Simulation summary

HSE06@PBE gives HgZn3S4 (P3m1) (+0.75% biaxial strain in the (0001) plane) a calculated band gap of 1.8 eV.

DFT-r2SCAN gives In2GaAs3 (Imm2) a density of 5.479 g/cm³, a mean distance to the nearest neighbour of 2.520 Å, a lattice constant a of 4.210 Å, a lattice constant b of 12.64 Å, a lattice constant c of 5.971 Å and a mean distance from the As site to its 4 nearest neighbours of 2.583 Å.

DFT-PBEsol predicts that cobalt monogermanide (P6_3/mmc) has a density of states within about 0.2 eV of the Fermi level of 0.940 states/eV per atom and an energy relative to the P213 structure of 547.4 meV/atom.

DFT-PBEsol predicts that WCu (R-3m) (-2.25% biaxial strain in the (0001) plane, other dimensions held) has a calculated band gap of 0.0 eV.